crystal & space group & method & result \\
\hline
Ac3FeAl2O9 & P-3m1 & r2SCAN+U & formation enthalpy -3.4 eV/atom \\
Mn2InTaO6 (manganese indium tantalum oxide) & No. 146 & r2SCAN+U & largest site-resolved magnetic moment 4.21 Bohr magnetons; saturation magnetization 0.00 T; energetic preference for ferromagnetism over the lowest-lying alternative ordering -21 meV per magnetic atom \\